Simulation summary

Calculations on hexagonal lutetium manganite [P6_3cm] with PBE+D3 yield a spin contribution to the Mn magnetic moment of 3.03 Bohr magnetons. In experiments on LuMnO3 (P63cm), the ordered moment is 3.7 μB (hexagonal, for Mn, 4.2 K).
With vdW-DF-cx, we obtain for hexagonal chromium monohydride a formation energy per atom of -0.04 eV/atom. Measurements on it find a formation enthalpy of -6 kJ/mol (298 to 423 K).